compound & symmetry & case & theory & calculated band gap [eV] & lab value \\
\hline
Cu$_{4}$PdY$_{5}$ & P4/mmm, No. 123 & - & DFT-r2SCAN & 0.0 & - \\
Ti$_{5}$Se$_{4}$ & I4/m, No. 87 & - & HSE03 & 0.0 & - \\
Cu$_{4}$Co & - & (0001)-oriented slab, ~10 Å slab cut parallel to {111} of the cubic parent structure, with Ag occupying the outermost Cu sites & DFT-r2SCAN & 0.0 & - \\
β-Nb2C & P-31m & (11-20) surface, 5.4 Å film & HISS & 0.0 & bulk NbC0.5 (alloy, orthorhombic): band gap 0 eV (a metal, no gap) \\
CoLuH$_{3}$ (100) surface & Cmcm, No. 63 & thickness t = 5.3 Å & HSEsol & 0.0 & - \\
AgZr$_{4}$ & I4/m, No. 87 & - & DFT-r2SCAN & 0.0 & - \\
NbTiGe (001) surface & I4/mmm, No. 139 & thickness t = 14.2 Å & DFT-r2SCAN & 0.0 & - \\
MoAg3S4 & Fmm2 & - & DFT-r2SCAN & 0.0 & - \\
SnZrHfS$_{6}$ & R3, No. 146 & 2D slab, 1L & optB88-vdW & 0.8 & - \\
Al$_{4}$CuNi$_{2}$Pt & P4mm, No. 99 & - & HSE03 & 0.0 & - \\
ordered Mg$_{0.2}$Cd$_{0.8}$O & - & (001)-oriented slab, roughly 9 Å in thickness, outermost Cd sites occupied by Ca & HSE12s & 3.2 & - \\
Ti$_{2}$HfN$_{2}$ (100) surface & Immm, No. 71 & thickness t = 7.7 Å & DFT-r2SCAN & 0.0 & - \\